Calculated properties

r2SCAN-L run on Rh2GaB2 (space group I4/mmm, No. 139) finished: heat of formation = -0.30 eV/atom
OFR2 run on AuMgCu2 (space group P4/mmm) finished: heat of formation = -0.20 eV/atom
TM run on Ga5P3AsSb (space group R3m, No. 160) (remark: doubtful: it includes the strain energy of another functional's geometry) finished: heat of formation = -0.25 eV/atom
rVV10 run on ZrSn3S6Te2 (space group P3m1, No. 156) finished: heat of formation = -0.61 eV/atom
PET-OMAD-S (machine-learned potential) run on BeAg2GeTe4 (space group I-42m, No. 121) finished: heat of formation = -0.06 eV/atom
PET-MAD-S 1.6 (machine-learned potential) run on Ca2La4Pd3Pt3 (space group I4/mmm) finished: heat of formation = -0.95 eV/atom
DFT-HSE06 run on BaZrS3 (space group R-3c) finished: heat of formation = -2.04 eV/atom
AM05 run on Sc3ZnAl2 (space group P4/mmm) finished: heat of formation = -0.44 eV/atom
r2SCAN+rVV10 run on BaTiAs2O8 (space group P-3m1) finished: heat of formation = -2.29 eV/atom
rVV10 run on ZrGeS3Te (space group P3m1) finished: heat of formation = -0.74 eV/atom
DFT (LDA) run on NiAlAs (space group F-43m) finished: heat of formation = -0.45 eV/atom
DFT-r2SCAN run on BaCdSn (space group Imm2) finished: heat of formation = -0.60 eV/atom
MS-PBEl run on TiRu2Ge (space group Fm-3m, No. 225) finished: heat of formation = -0.81 eV/atom
AM05 run on LaLuZrGa2 (space group I-4m2, No. 119) finished: heat of formation = -0.41 eV/atom
rSCAN run on CdZn2STe2 (space group C222) (remark: doubtful: it includes the strain energy of another functional's geometry) finished: heat of formation = -0.45 eV/atom
r2SCAN+rVV10 run on NaScTiPbO6 (space group R3, No. 146) finished: heat of formation = -2.60 eV/atom
DFT-HSE06 run on LiLaS2 (space group R-3m, No. 166) finished: heat of formation = -2.00 eV/atom
DFT-HSE06 run on CdTa3B8 (space group P6/mmm, No. 191) finished: heat of formation = -0.44 eV/atom
vdW-DF3-opt2 run on BeCuGe2As4 (space group I-42m, No. 121) (remark: doubtful: it includes the strain energy of another functional's geometry) finished: heat of formation = -0.03 eV/atom
PET-OMat-S (machine-learned potential) run on MgHg3ZnTe5 (space group R3m, No. 160) finished: heat of formation = -0.35 eV/atom
r2SCAN+D3(BJ)-ATM run on BeMgZn2Te4 (space group P-42m) finished: heat of formation = -0.61 eV/atom
PET-MAD-S 1.6 (machine-learned potential) run on Lu4TeS5 (space group Pm, No. 6) finished: heat of formation = -2.17 eV/atom
SG4 run on Tl2FBr (space group R-3m) finished: heat of formation = -1.17 eV/atom
DFT-r2SCAN run on Na3CuAgAuC6 (space group Cm, No. 8) finished: heat of formation = 0.22 eV/atom